With HSE06, we obtain for LiLaTi2O6 in R3 a calculated band-gap energy of 4.2 eV.
Calculations on W2Se7 in P3m1 with r2SCAN+rVV10 yield a magnetic moment per atom of 0.0 μ_B/atom.